First-principles data

monoclinic ZrTiIr (C2/m) / PBEsol (remark: doubtful: it relaxed to a cell whose proportions differ from the given one's by over 8%) / electronic DOS in a window of about ±0.4 eV centered on the Fermi energy 0.799 states/eV per atom
CaFeNiAs2 (I-4m2), (100) surface, 6.0 Å film / r2SCAN (remark: not the ground state) / total magnetic moment per atom 0.6 μB/atom
tetragonal W2Mo5 (I4/mmm) / HSE06 (remark: doubtful) / electronic DOS in a window of about ±0.2 eV centered on the Fermi energy 0.413 states/eV per atom
cubic LiCoC4O4 (P-43m), B-on-C substitution (B_C), 25% B doping / TASK / theoretical widest band gap in the vicinity of the Fermi level 2.382 eV / theoretical occupied-unoccupied gap 0.932 eV
Y6NiSiGe (P-6) / PBEsol / volume per atom 24 Å^3/atom
tetragonal LiAg3I4 (I-42m), neutral I self-interstitial (I_i), 32-atom supercell / r2SCAN / maximum host-atom displacement Δr_max 2.807 Å
Cr4VTe8 (P-3m1), Bi substituting for Te (3-fold site), 1 in 16 / LDA / electronic DOS in a window of about ±0.4 eV centered on the Fermi energy 0.711 states/eV per atom / spin polarisation of the electronic states near the Fermi level 55.26 % / largest on-site spin moment 3.112 μB
monoclinic Ba2SbSnP(100) surface (P21/m), 7.4-Å-thick slab / PBEsol / γ_surf 0.3 J/m²
monoclinic ZrTiSn2S8 (P2/m), As-on-S substitution (As_S) (next to 2 Sn and 1 Zr), sublattice concentration 1/16 / PET-OMat-S (machine-learned potential) (remark: doubtful: it includes the strain energy of another functional's geometry) / substitution energy E_sub 1.8 eV
cubic BaSrUCoO6 (F-43m) / r2SCAN (remark: doubtful) / electronic DOS in a window of about ±0.4 eV centered on the Fermi energy 0.475 states/eV per atom / spin polarisation of the electronic states near the Fermi level -70.44 %
orthorhombic AgInBi(001) surface (Immm), 17.6-Å-thick slab / HISS (remark: doubtful) / electronic DOS in a window of about ±0.2 eV centered on the Fermi energy 0.349 states/eV per atom
cubic BaRuIn3 (Pm-3m), neutral Ru vacancy defect (Vac_Ru), 40-atom supercell / PBEsol / electronic DOS in a window of about ±0.4 eV centered on the Fermi energy 0.518 states/eV per atom